Calculations on Ba14Ir3Au6 (P3m1) with r²SCAN yield a ΔE_f of -0.48 eV atom⁻¹.

Calculations on Y2Pd5Cu2Zn (P4/mbm) with r²SCAN yield an Y 4d projected DOS at the Fermi level (states/eV per Y atom) of 0.54, a Pd 4d projected DOS at the Fermi level (states/eV per Pd atom) of 0.13, a Cu 3d projected DOS at the Fermi level (states/eV per Cu atom) of 0.067 and a Zn 3d projected DOS at the Fermi level (states/eV per Zn atom) of 0.004.

With r²SCAN, we obtain for Ba2HgCrO6 (P-1) a number of electrons in occupied 2p states per O atom of 5.0 and a centre of gravity of the occupied O 2p states with respect to the top of the valence band of -2.80 eV.

With HSE06, we obtain for Ac2MgN2Br2 (I4/mmm) a computed band-gap energy of 1.57 eV.